{"formula": "Pd2Co2Fe3", "sg": "R3m", "xc": "PBEsol", "calculated VBM–CBM gap [eV]": 0.00}
{"formula": "MgCo6Ge6", "sg": "P6/mmm", "case": "+2.4% uniaxial strain along [11-20]", "xc": "LDA", "calculated VBM–CBM gap [eV]": 0.00}